Simulation summary

Task: estimate the r2SCAN+U result for Rb2NiNp3O12 (C2/m).
Answer: net magnetization 0.17 μB/atom

Task: estimate the r2SCAN+U+rVV10 result for Cs2AgMoCl6 (R-3m).
Answer: net magnetization 0.00 μB/atom

Q: What does r²SCAN give for Ra2SrReO6 (R-3)?
A: The net magnetization is 0.10 μB/atom.

Q: What does r2SCAN+U give for BaSrFeO4 (Cmcm)?
A: The net magnetization is 0.57 μB/atom.